Simulation summary

[r²SCAN] CsHf2N3 (space group R3m): crystallographic density Dx = 9.58 g/cm^3, energy relative to competing phases = 30 meV/atom, cohesion energy = 6.08 eV/atom
[r2SCAN+rVV10] monoclinic Bi4Cs5Te10Y (space group C2/m): V/N = 40 Å³ per atom